According to RPBE//rev-vdW-DF2, the reaction Ta(NH2)Cp(CO)3* → Ta(NH2)Cp(CO)2* + CO* on N-terminated ε-TaN(10-11) (remark: no saddle was found on the path) has a barrier along the proposed path, relative to the adsorbed reactant of 0.05 eV. At the RPBE//rev-vdW-DF2 level, Al(CH₃)₃F* → Al(CH₃)₃* + F* on Ru(0001) (remark: a bond is so stretched that an adsorbate may be little more than its pieces; a pose with a barely broken bond is lower; no saddle was found on the path; further bonds break past the saddle; the top lies below the separated reactants or products) shows a barrier along the proposed path, relative to the adsorbed reactant of 1.21 eV. At the RPBE//rev-vdW-DF2 level, cleavage of RuCl₄* into RuCl₃* and Cl* on CsCl-structured RuSi(110) with Ru/Si termination and 14.4 preadsorbed Si per nm² (0.97 nm² cell) (remark: no saddle was found on the path; further bonds break past the saddle) shows a barrier along the proposed path, relative to the adsorbed reactant of 2.65 eV and an E_max(proposed path) − E(gas-phase reactant) of 0.13 eV. According to optB88-vdW//rev-vdW-DF2, the dissociation of adsorbed SiH₄ into SiH₃* and H* on Rh(111) bearing 1.3 hexafluoroacetylacetonate per nm² (1.57 nm² cell, hfac: hexafluoroacetylacetonate) (remark: the same calculation in rev-vdW-DF2 missed its lab check on clean surfaces' barriers; an adsorbed state may be short-lived; only a state on top of the layer, and a chemisorbed one may have been missed; it may split as it lands; no saddle, as the path falls straight to the products; further bonds break past the saddle) has a barrier along the proposed path, relative to the adsorbed reactant of 0.01 eV. According to optB88-vdW//rev-vdW-DF2, the splitting of surface-bound SiH₃CH₃ into adsorbed SiH₂CH₃ and one hydrogen adatom on the silicon-terminated (101̄2) face of TaSi₂ precovered with 6.5 iodine atoms per square nanometer (1.53 nm² cell) (remark: the same calculation in rev-vdW-DF2 missed its lab check on clean surfaces' barriers; the surface itself rearranges; an adsorbed state may be short-lived; the barrier may be far too high, as the path may not begin at the reactant's lowest pose; the layer rearranges into a higher form than its reference, and a lower one may exist; the search may have missed a lower arrangement of the layer; the barrier may be far too high, as the top wasn't joined to the reactant; getting through the layer probably has a higher barrier; no saddle, as the path falls straight to the products) has a barrier along the proposed path, relative to the adsorbed reactant of 1.51 eV. At the RPBE//rev-vdW-DF2 level, the reaction Co(CO)4* → Co(CO)3* + CO* on Al/Co-terminated CoAl(110) precovered with 4.4 CO per nm² (0.91 nm² cell) (remark: an adsorbed state may be short-lived; it may split as it lands; no saddle, as the path falls straight to the products) shows a barrier along the proposed path, relative to the adsorbed reactant of 0.10 eV. According to r2SCAN+rVV10//rev-vdW-DF2, Si₂H₆_ad → 2 SiH₃_ad on Si/Ti-terminated Ti₅Si₃(0001) (remark: the same calculation in rev-vdW-DF2 missed its lab check; run without spin, with rev-vdW-DF2's change with spin added; the program warned about an electronic state; it probably has a faster way to split; no saddle, as the path falls straight to the products; the top lies below the separated reactants or products) has a barrier along the proposed path, relative to the adsorbed reactant of -0.06 eV and an E_max(proposed path) − E(gas-phase reactant) of -2.72 eV. According to r2SCAN+rVV10//rev-vdW-DF2, Al(CH₃)₃* → Al(CH₃)₂* + CH₃* on N(CH₃)₂-precovered Mo(110) (4.5 N(CH₃)₂/nm²) (1.12 nm² cell) (remark: the same calculation in rev-vdW-DF2 missed its lab check on clean surfaces' barriers; the layer rearranges into a higher form than its reference, and a lower one may exist; the barrier may be far too high, as the top wasn't joined to the reactant; no saddle, as the path falls straight to the products) has a barrier along the proposed path, relative to the adsorbed reactant of 0.97 eV and an E_max(proposed path) − E(gas-phase reactant) of 0.46 eV. At the optB88-vdW//rev-vdW-DF2 level, the reaction IrO3* → IrO2* + O* on Ir(100) (remark: the same calculation in rev-vdW-DF2 missed its lab check; no saddle, as the path falls straight to the products) shows a barrier along the proposed path, relative to the adsorbed reactant of 0.04 eV. According to r2SCAN+rVV10//rev-vdW-DF2, the reaction Al(CH3)(Cp)* → Al(CH3)* + (Cp)* on Al-terminated D023-ZrAl3(110) (remark: the same calculation in rev-vdW-DF2 missed its lab check; no saddle, as the path falls straight to the products; the top lies below the separated reactants or products) has a barrier along the proposed path, relative to the adsorbed reactant of -0.08 eV. According to rev-vdW-DF2, the reaction Co(Me-amd)2* → Co(Me-amd)* + Me-amd* on Si-terminated CoSi2(111) precovered with 2.0 Me-amd per nm² (1.49 nm² cell, Me-amd: N,N'-dimethylacetamidinate) (remark: this method missed its lab check on clean surfaces' barriers; the layer rearranges into a higher form than its reference, and a lower one may exist; no saddle was found on the path) has a barrier along the proposed path, relative to the adsorbed reactant of 0.07 eV and an E_max(proposed path) − E(gas-phase reactant) of -2.38 eV. At the optB88-vdW//rev-vdW-DF2 level, the reaction ScCp3* → Sc(cyclo[CCHCHCHCH])Cp2* + H* on Al/Sc-terminated Al3Sc(111) precovered with 10.3 Sc per nm² (2.03 nm² cell) (remark: the same calculation in rev-vdW-DF2 missed its lab check on clean surfaces' barriers; an adsorbed state may be short-lived; it may split as it lands; the barrier may be far too high, as the top wasn't joined to the reactant; no saddle, as the path falls straight to the products; further bonds break past the saddle) shows a barrier along the proposed path, relative to the adsorbed reactant of 0.41 eV. According to rev-vdW-DF2, loss of one CH₃CH(CH₂)CH₃ ligand from adsorbed Al(CH₃CH(CH₂)CH₃)3 to give adsorbed Al(CH₃CH(CH₂)CH₃)2 and adsorbed CH₃CH(CH₂)CH₃ on Al/Ni-terminated NiAl(110) carrying 7.3 CO per nm² (1.64 nm² cell) (remark: this method missed its lab check on clean surfaces' barriers; it may split as it lands; the barrier may be far too high, as the top wasn't joined to the reactant; no saddle, as the path falls straight to the products) has a barrier along the proposed path, relative to the adsorbed reactant of 0.70 eV. At the r2SCAN+rVV10//rev-vdW-DF2 level, the reaction AlH2(Me-amd)* → AlH(Me-amd)* + H* on Al/Cu-terminated θ-CuAl2(101) (Me-amd: N,N'-dimethylacetamidinate) (remark: the same calculation in rev-vdW-DF2 missed its lab check; no saddle, as the path falls straight to the products) shows a barrier along the proposed path, relative to the adsorbed reactant of 0.17 eV and an E_max(proposed path) − E(gas-phase reactant) of -1.71 eV. At the r2SCAN+rVV10//rev-vdW-DF2 level, the dissociation of MoO₂Br₂* into MoO₂Br* and Br* on the Si-terminated (112) surface of tetragonal MoSi₂ precovered with 6.5 Br atoms/nm² (1.24 nm² cell) (remark: the same calculation in rev-vdW-DF2 missed its lab check on clean surfaces' barriers; the surface itself rearranges; it may split as it lands; the layer has a lower arrangement that the search missed; no saddle, and the path may rise further) shows a barrier along the proposed path, relative to the adsorbed reactant of 0.85 eV. According to rev-vdW-DF2, the reaction Si2H6* → SiH3SiH2* + H* on Si-terminated Mo3Si(110) precovered with 8.9 Cl per nm² (1.35 nm² cell) (remark: this method missed its lab check on clean surfaces' barriers; an adsorbed state may be short-lived; the layer rearranges into a higher form than its reference, and a lower one may exist; no saddle, and the path may rise further) has a barrier along the proposed path, relative to the adsorbed reactant of 1.03 eV. At the optB88-vdW//rev-vdW-DF2 level, the reaction Si₂H₆* → 2 SiH₃* on Si-terminated NiSi₂(111) precovered with 5.2 CH₂CHCH₂ per nm² (1.15 nm² cell) (remark: the same calculation in rev-vdW-DF2 missed its lab check on clean surfaces' barriers; the surface itself rearranges; the layer rearranges into a lower form than its reference; the layer has a lower arrangement that the search missed; counts from the reactant's rearranged layer; the search may have missed a lower arrangement of the layer; no saddle, and the path may rise further) shows a barrier along the proposed path, relative to the adsorbed reactant of 2.90 eV. According to RPBE//rev-vdW-DF2, the reaction NiCl2* → NiCl* + Cl* on Ni-terminated δ-Ni2Si(100) (axes b < a < c) precovered with 22.9 Ni per nm² (1.05 nm² cell) (remark: a bond is so stretched that an adsorbate may be little more than its pieces; an adsorbed state may be short-lived; it may split as it lands; no saddle was found on the path) has a barrier along the proposed path, relative to the adsorbed reactant of 0.00 eV.